DFT results

A-La<sub>2</sub>O<sub>3</sub>, nearest-neighbor Zr<sub>La</sub>–F<sub>O</sub> pair, charge +1, spin 1/2, on the O site with 6 La at a mean 2.73 Å, about C1 symmetry, nucleus: La with 7 O at 2.34 to 2.78 Å, 6.39 Å from the atom with the most spin by HSE06 (remark: hardly checked against measurements for such a metal; the isotropic part lacks core polarization) => isotropic hyperfine constant a<sub>iso</sub> of ¹³⁹La 13.1 MHz, anisotropic HF constant b of ¹³⁹La (defined by A∥ = a + 2b) -0.23 MHz
fluorine substituting for oxygen in amorphous indium gallium zinc oxide (In:Ga:Zn = 3:1:1), at an O site originally bonded to In at 2.12 Å, In at 2.24 Å, In at 2.34 Å, In at 2.37 Å, Fermi level at the conduction band minimum, against ½F2 and ½O2 by HISS (remark: a learned potential made the glass; not checked against measurements; one site in one model; includes a lasting rearrangement of the glass) => charged-state formation energy (q = +1) -1.27 eV
Ru [Fm-3m], under a constant hydrostatic pressure of 8 GPa, in tension along [100], other stresses relaxed, stress and strain counted from the hydrostatic state by r²SCAN (remark: past the first instability in r2SCAN) => bond length d of the most stretched Ru–Ru pair at a tensile strain of 25% 2.942 Å, bond length d of the most stretched Ru–Ru pair at a tensile strain of 27.5% 2.974 Å, bond length d of the most stretched Ru–Ru pair at a tensile strain of 30% 3.008 Å, bond length d of the most stretched Ru–Ru pair at a tensile strain of 32.5% 3.041 Å
V_O–H complex near the a-Al<sub>2</sub>O<sub>3</sub>/β-Ga<sub>2</sub>O<sub>3</sub>(-201) interface, 0.7 Å into the amorphous Al2O3 from interface 2 by HISS (remark: one site in one model; a lower structure may be missing; the passivant doesn't stay bonded at the defect; its depth differs with its charge; not checked against measurements) => passivation reaction energy (negative if exothermic) exchanging atoms with H2 molecules (Fermi level at mid-gap of β-Ga2O3) -2.22 eV
cubic BN [#216], B primary knock-on atom (PKA), bonded to 4 N, 184-atom cell at 0 K, kicked about 3° off [100], 53° from pointing at a bonded neighbour, on a line that passes 0.2 Å from the B atom 3.6 Å ahead, one trajectory after a recoil of 35.7 eV by RPBE on r2SCAN geometries (remark: not checked against measurements) => E<sub>stored</sub> (relaxed defect configuration) 15.45 eV
initially bare Cu2O(111), after adsorbing 9.7 HBr per nm², removal of one surface atom as H2O(g), 1.24 nm² cell by r2SCAN+rVV10 (remark: not checked against measurements; a rebuilt layer, which a real surface needn't reach; an upper bound) => minimum removal energy over the sites sampled, any ligands coming from the surface 0.81 eV
gaseous MoCl2F2 by PW6B95-D3(BJ)//ωB97X-D3(BJ) (remark: the singlet is spin-contaminated, so the true gap may be twice this) => E(singlet) − E(triplet) 33.7 kJ/mol
H<sub>3</sub>PO<sub>4</sub> attack on a Ga(NH<sub>2</sub>)<sub>2</sub>(NH<sub>3</sub>)-NHGa(NH<sub>2</sub>)<sub>2</sub>(NH<sub>3</sub>) cluster representing GaN with Ga–N bond rupture in aqueous medium, 3 further explicit waters, etchant at 1 mol/L, a path on which the metal first binds the new group by PBE0-D3(BJ)/SMD//B3LYP-D4 (remark: this method missed its lab check; the metal has fewer neighbors than in many solids, so may react far more easily than its film; the metal may hold too few waters; ωB97M-V's barriers on metals are below measured ones; forms with a further bridge, which can be much lower, were left out) => ΔG‡ at 25 °C (maximum rise in G from the reactants or any prior minimum) 39.3 kJ/mol, log10 of the Eyring rate constant per bond (s⁻¹) at 25 °C and 1 M etchant 5.9